{"formula": "Al3Hf", "sg": "I4/mmm", "case": "added Cl atom, having taken the site of one Al, which it pushed off, D022 structure", "xc": "RPBE + defect scattering theory", "remark": "not checked against measurements; less reliable, as a host atom has left its site", "residual resistivity in the dilute limit (averaged over directions) [μΩ cm per at.%]": 31.1}
{"formula": "LiAl", "sg": "Fd-3m", "case": "vacancy–carbon defect pair (V_Li–C_i), in a hole beside the vacant site", "xc": "r2SCAN + defect scattering theory", "remark": "not checked against measurements; may depend on the cell's size", "residual resistivity in the dilute limit [μΩ cm per at.%]": 190}
{"formula": "Zr4Al3", "sg": "P6/mmm", "case": "interstitial O next to a vacancy of Al", "xc": "r2SCAN + defect scattering theory", "remark": "not checked against measurements", "residual resistivity in the dilute limit (averaged over directions) [μΩ cm per at.%]": 34.5, "residual resistivity in the dilute limit (along a) [μΩ cm per at.%]": 47.6, "residual resistivity in the dilute limit (along c) [μΩ cm per at.%]": 8.22}
{"formula": "Al3Nb", "sg": "I4/mmm", "case": "interstitial N next to a vacancy of Al, vacancy on the 4d Al site, D022 structure", "xc": "LAK + defect scattering theory", "remark": "not checked against measurements; only the initial slope, as a whole at.% may add far less", "residual resistivity in the dilute limit (averaged over directions) [μΩ cm per at.%]": 225}
{"formula": "RuAl", "sg": "Pm-3m", "case": "B on Al's site near Al on Ru's site", "xc": "RPBE + defect scattering theory", "remark": "not checked against measurements", "residual resistivity in the dilute limit [μΩ cm per at.%]": 10.5}
{"formula": "Ta", "sg": "Im-3m", "case": "vacancy–nitrogen defect pair (V_Ta–N_i)", "xc": "RPBE + defect scattering theory", "residual resistivity in the dilute limit [μΩ cm per at.%]": 8.84}
{"formula": "Pt2Al3", "sg": "P-3m1", "case": "N at a vacancy of Pt near Pt on Al's site, replacing one 2d Al atom", "xc": "PBEsol + defect scattering theory", "remark": "not checked against measurements", "residual resistivity in the dilute limit (averaged over directions) [μΩ cm per at.%]": 52.7}
{"formula": "Al8Mo3", "sg": "C2/m", "case": "interstitial O next to a vacancy of Mo, vacancy on the 2a Mo site, cell with β = 101°", "xc": "r2SCAN + defect scattering theory", "remark": "not checked against measurements; only the initial slope, as a whole at.% may add far less", "residual resistivity in the dilute limit (averaged over directions) [μΩ cm per at.%]": 321, "residual resistivity in the dilute limit (along a) [μΩ cm per at.%]": 249, "residual resistivity in the dilute limit (along b) [μΩ cm per at.%]": 503, "residual resistivity in the dilute limit (along c) [μΩ cm per at.%]": 226}
{"formula": "Al3Y", "sg": "P6_3/mmc", "case": "vacancy–nitrogen defect pair (V_Y–N_i)", "xc": "PBEsol + defect scattering theory", "remark": "not checked against measurements; only metastable, as the same atoms are lower as a pair", "residual resistivity in the dilute limit (averaged over directions) [μΩ cm per at.%]": 58.4}
{"formula": "OsAl", "sg": "Pm-3m", "case": "vacancy–nitrogen defect pair (V_Os–N_i)", "xc": "r2SCAN + defect scattering theory", "remark": "not checked against measurements; spin-orbit coupling would change it", "residual resistivity in the dilute limit [μΩ cm per at.%]": 10.9}
{"formula": "CoSi2", "sg": "Fm-3m", "case": "vacancy–chromium defect pair (V_Co–Cr_i), in a hole beside the vacant site", "xc": "r2SCAN + defect scattering theory", "remark": "not checked against measurements; it's magnetic in only some functionals", "residual resistivity in the dilute limit [μΩ cm per at.%]": 19.0}
{"formula": "Cu", "sg": "Fm-3m", "case": "interstitial H next to a vacancy of Cu", "xc": "r2SCAN + defect scattering theory", "residual resistivity in the dilute limit [μΩ cm per at.%]": 2.99}
{"formula": "CuAl", "sg": "C2/m", "case": "vacancy–hydrogen defect pair (V_Cu–H_i), vacancy on the 4i Cu site whose nearest neighbor is Al at 2.49 Å, cell with β = 125°", "xc": "PBEsol + defect scattering theory", "remark": "not checked against measurements", "residual resistivity in the dilute limit (averaged over directions) [μΩ cm per at.%]": 6.24}
{"formula": "Al4Ca", "sg": "I4/mmm", "case": "rearranged defect that began as N on Al's site, begun on the 4d Al site", "xc": "RPBE + defect scattering theory", "remark": "not checked against measurements; a host atom left its site as it relaxed", "residual resistivity in the dilute limit (averaged over directions) [μΩ cm per at.%]": 41.4}
{"formula": "Pt2Si", "sg": "I4/mmm", "case": "rearranged defect that began as N on Pt's site", "xc": "r2SCAN + defect scattering theory", "remark": "not checked against measurements; a host atom left its site as it relaxed", "residual resistivity in the dilute limit (averaged over directions) [μΩ cm per at.%]": 19.6, "residual resistivity in the dilute limit (along a) [μΩ cm per at.%]": 24.9, "residual resistivity in the dilute limit (along c) [μΩ cm per at.%]": 9.08}
{"formula": "NiSi", "sg": "Pnma", "case": "added P atom, having taken the site of one Si, which it pushed off", "xc": "RPBE + defect scattering theory", "remark": "not checked against measurements; less reliable, as a host atom has left its site; another form has nearly the same energy", "residual resistivity in the dilute limit (averaged over directions) [μΩ cm per at.%]": 32.6}
{"formula": "Al2Sc", "sg": "Fd-3m", "case": "interstitial C next to a vacancy of Sc, in a hole beside the vacant site", "xc": "RPBE + defect scattering theory", "remark": "not checked against measurements", "residual resistivity in the dilute limit [μΩ cm per at.%]": 39.6}
{"formula": "CuAl2", "sg": "I4/mcm", "case": "vacancy–oxygen defect pair (V_Al–O_i)", "xc": "LAK + defect scattering theory", "remark": "not checked against measurements", "residual resistivity in the dilute limit (averaged over directions) [μΩ cm per at.%]": 13.4}
{"formula": "PtAl2", "sg": "Fm-3m", "case": "added Cl atom, having taken the site of one Pt, which it pushed off", "xc": "RPBE + defect scattering theory", "remark": "not checked against measurements; less reliable, as a host atom has left its site", "residual resistivity in the dilute limit [μΩ cm per at.%]": 17.5}